Calculated properties

compound & symmetry & case & method & remark & result \\
\hline
Pb$_{2}$BiTaO$_{6}$ & #123 & - & revTPSS & - & average DOS within approximately ±0.2 eV of the Fermi level 0.163 states/eV per atom \\
MoPtNi & #44 & under uniaxial strain of +2% in the [001] direction & PBEsol & - & average DOS within approximately ±0.2 eV of the Fermi level 0.665 states/eV per atom; average band velocity magnitude at E$_{F}$ 4.177 10⁵ m/s; E$_{strain}$ 5.122 meV/atom; uniaxial stress (tension positive) 6.124 GPa \\
Ba$_{2}$SnVO$_{6}$ & #123 & - & PBE & - & average DOS within approximately ±0.2 eV of the Fermi level 0.315 states/eV per atom; spin polarisation near the Fermi level 99.61 %; largest single-site spin moment (m$_{max}$) 0.977 μB \\
B1 zirconium(III) nitride & - & - & LDA & - & average DOS within approximately ±0.2 eV of the Fermi level 0.317 states/eV per atom; average band velocity magnitude at E$_{F}$ 10.64 10⁵ m/s \\
BiTiO$_{3}$ & #160 & - & r2SCAN & - & average DOS within approximately ±0.2 eV of the Fermi level 0.600 states/eV per atom \\
Co2Ni2SiGe & P3m1 & - & PBEsol & - & average DOS within approximately ±0.2 eV of the Fermi level 0.794 states/eV per atom; largest single-site spin moment (m$_{max}$) 0.001 μB \\
ordered TaGe$_{0.5}$Si$_{1.5}$ & #38 & - & LDA (VWN) & - & average DOS within approximately ±0.2 eV of the Fermi level 0.281 states/eV per atom \\
Ti$_{2}$CuAl & #123 & biaxially strained by +0.5% in the (001) plane & r2SCAN & - & average DOS within approximately ±0.2 eV of the Fermi level 0.931 states/eV per atom \\
La$_{3}$Si$_{2}$ & #127 & - & LDA & - & average DOS within approximately ±0.2 eV of the Fermi level 1.131 states/eV per atom \\
Co$_{6}$ZnGeC$_{2}$ & #123 & biaxially strained by -0.8% in the (001) plane & PBEsol & - & average DOS within approximately ±0.2 eV of the Fermi level 0.585 states/eV per atom \\
platinum(IV) selenide (PtSe$_{2}$) & #164 & constrained to the PtS$_{2}$ lattice & PBE & - & average DOS within approximately ±0.2 eV of the Fermi level 0.277 states/eV per atom; average band velocity magnitude at E$_{F}$ 5.332 10⁵ m/s \\
Ga$_{2}$B$_{2}$N$_{3}$P & #25 & - & LDA & - & average DOS within approximately ±0.2 eV of the Fermi level 0.207 states/eV per atom \\
HfPtS$_{2}$Te$_{2}$ & - & isolated sheet, +1.5% uniaxial strain along the shortest lattice vector & PBEsol & doubtful & average DOS within approximately ±0.2 eV of the Fermi level 0.298 states/eV per atom \\
YIn2GaSb4 & Pmm2 & - & PBE & - & average DOS within approximately ±0.2 eV of the Fermi level 0.475 states/eV per atom \\
Bi3Sb & Cm & - & PBE & doubtful & average DOS within approximately ±0.2 eV of the Fermi level 0.090 states/eV per atom \\
CoNi$_{2}$Ge$_{6}$ & #139 & biaxially strained by -1% in the (001) plane & PBE & - & average DOS within approximately ±0.2 eV of the Fermi level 0.403 states/eV per atom; E$_{strain}$ 1.401 meV/atom; average in-plane stress (σ$_{xx}$ + σ$_{yy}$)/2 (tensile > 0) -1.352 GPa \\
BaFe$_{2}$P$_{2}$I$_{2}$ & #71 & under uniaxial strain of +1% in the [100] direction & LDA & doubtful & average DOS within approximately ±0.2 eV of the Fermi level 0.449 states/eV per atom; spin polarisation near the Fermi level -8.67 % \\
NbAg & #187 & - & r2SCAN & - & average DOS within approximately ±0.2 eV of the Fermi level 0.771 states/eV per atom; average band velocity magnitude at E$_{F}$ 5.805 10⁵ m/s \\
Au$_{3}$Cd$_{2}$ & #164 & - & r2SCAN & - & average DOS within approximately ±0.2 eV of the Fermi level 0.290 states/eV per atom \\
ordered IrGe$_{0.25}$Si$_{0.75}$ & #146 & - & PBE & doubtful & average DOS within approximately ±0.2 eV of the Fermi level 0.099 states/eV per atom \\
Mn$_{3}$Fe$_{3}$Si$_{2}$ & #187 & - & PBEsol & - & average DOS within approximately ±0.2 eV of the Fermi level 1.003 states/eV per atom; spin polarisation near the Fermi level -10.37 %; largest single-site spin moment (m$_{max}$) 1.413 μB \\
WMo$_{3}$SeTe$_{7}$ & - & isolated sheet, ε$_{biax}$ = +1.5% in plane & PBEsol & - & average DOS within approximately ±0.2 eV of the Fermi level 0.288 states/eV per atom; E$_{strain}$ 4.843 meV/atom; mean in-plane 2D stress (positive = tensile) 3.233 N/m \\
HfZrSiGe & #6 & - & r²SCAN+rVV10 & - & average DOS within approximately ±0.2 eV of the Fermi level 0.291 states/eV per atom \\
CaCu5-type YCu5 & P6/mmm & - & r2SCAN & - & average DOS within approximately ±0.2 eV of the Fermi level 0.507 states/eV per atom \\